First-principles data

When B2NP [P-4m2, #115] ((110)-plane biaxial strain: +3%) is calculated with GW (G₀W₀@r²SCAN), the calculated band gap is 1.92 eV.